Calculated properties

When a trigonal Te(0001) slab (10.0 Å film) is calculated with revTPSS, the surface energy is 0.41 J/m^2.
When an alpha-Ta2C(11-20) slab (6.2 Å film) is calculated with MACE-MPA-0 (machine-learned potential), the surface energy is 3.02 J/m^2.
When a two-dimensional structure of 1T-PtSe2 (1 layer) is calculated with DFT (LDA), the calculated direct band gap is 1.465 eV.
When Ag3LiCd2 (P-3m1) is calculated with DFT-PBEsol, the crystal density is 8.861 g/cm^3, the mean nearest-neighbour (NN) spacing is 2.785 Å, the cell length a is 4.616 Å, the length of lattice vector c is 5.641 Å, the Cd–neighbour distance averaged over the 8 closest atoms is 2.831 Å and the Li–neighbour distance averaged over the 8 closest atoms is 2.813 Å.
We ran r2SCAN+rVV10 on a fcc Ru(111) slab (19.6 Å film) and found that its surface energy is 3.04 J/m^2.
We ran PET-MAD-S 1.6 (machine-learned potential) on Ge3C (P3m1) and found that its mean atomic volume is 17.0 Å3/atom.
We ran MACE-MPA-0 (machine-learned potential) on a Ga3NPAs(010) slab (Cm) (3.7 Å film) and found that its surface energy is 0.45 J/m^2.
When a LuS(10-10) slab (P63/mmc) (9.4 Å film) is calculated with vdW-DF2, the calculated band-gap energy is 0.00 eV.